DFT results

optPBE-vdW predicts that HfZrTiTe3Se3 [Cm, no. 8] (remark: doubtful: it includes the strain energy of another functional's geometry) has an alloy formation enthalpy from the Cm parent compounds HfZrTiTe6 and HfZrTiSe6 of -0.668 meV per atom.

DFT (LDA) predicts that HfZrTiTeSe5 [Cm] (remark: doubtful: it includes the strain energy of another functional's geometry) has an alloy formation enthalpy from the Cm parent compounds HfZrTiTe6 and HfZrTiSe6 of 8.722 meV per atom.